Calculated properties

According to DFT-HSE06, InLaGe₂O₇ (C2/m, monoclinic) has a calculated minimum direct band gap of 4.663 eV and a median ħω of optical transitions of 11.19 eV. At the M05-2X level, CsKMg2BiSb (Aem2) (on the lattice of RbKMg2BiSb) shows a calculated minimum direct band gap of 3.347 eV. At the DFT-HSE06 level, Na₂LiCa₆N₃S₃ (C2/m, monoclinic) shows a calculated minimum direct band gap of 2.052 eV. At the r2SCAN0 level, ZnN₆ (C2, monoclinic) shows a calculated minimum direct band gap of 6.158 eV. According to MGGAC, KAu2P (I-42d) (+1.5% biaxial strain in the (001) plane, other dimensions held) has a calculated minimum direct band gap of 1.139 eV. At the rVV10 level, C₆H₈N₂O₄ (P2₁/c, monoclinic) shows a calculated minimum direct band gap of 2.953 eV. According to DFT-HSE06, monoclinic AgCNS (+3% strain along [100], no Poisson relaxation) has a calculated minimum direct band gap of 3.861 eV. At the HSEsol level, BeHg₄Te₅ (I4̄, tetragonal) (under biaxial strain of +1.6% in the (001) plane) shows a calculated minimum direct band gap of 0.448 eV. According to evGW0@r2SCAN, Mg₃ZnCd₂S₄Se₂ (P1, triclinic) has a calculated minimum direct band gap of 3.815 eV. According to GW (G₀W₀@HSE06), La₂TaNbO₈ (C2, monoclinic) has a calculated minimum direct band gap of 6.163 eV. In experiments on unstrained WO3 (P21/c), the smallest direct gap is 3.5 eV (direct optical gap, photoelectrochemical). At the DFT-HSE06 level, WO3 (P6322) (on the lattice of TeO3) shows a calculated minimum direct band gap of 2.941 eV and a median ħω of optical transitions of 5.649 eV. According to DFT (LDA), GaSeBr₇ (Pc, monoclinic) has a calculated minimum direct band gap of 2.054 eV.